[r2SCAN+rVV10 (on a learned potential's structures, which DFT didn't relax again where its forces were small, with any size correction from that potential's own relaxations)] cubic Cu(NH₃)Cl (I2₁3, No. 199): migration barrier for Cu by vacancies in all three directions = 0.39 eV
[r²SCAN] GaN: the GaN(10−10) surface with 1 B and 2 O added, and 1 N removed, structure 12f1bf: energy from the start = -0.68 eV
[r²SCAN] tetragonal VW₂B₄ (P4₂/mmc, No. 131), hydrogen interstitial (Hᵢ): binding energy of one added H atom = -1.60 eV, volume that one added H atom takes up = 2.9 Å³, change of the cell's net moment with one H atom added = 0.00 μB
[r²SCAN] monoclinic ErNi₂B₂ (C2/c, No. 15): density = 8.65 g/cm³, energy above competing phases = -18 meV/atom, states at Fermi level = 0.46 per eV per atom
[effective-mass theory with HSE06 parameters and dopant level] +0.5%-strained GaP with magnesium doping of 1×10¹³ cm⁻³: binding energy = 44.6 meV, rms radius = 2.51 nm
[r2SCAN+rVV10] orthorhombic CuAlSiSe₄ (P222, No. 16), (001) surface plane: semilocal ionisation energy = 4.97 eV, semilocal electron affinity = 3.63 eV
[r²SCAN] orthorhombic CsIn₂F₇ (Cmmm, No. 65): formation energy = -2.90 eV per atom
[r2SCAN+rVV10] K2BeO2 (P21/c): formation energy = -2.05 eV per atom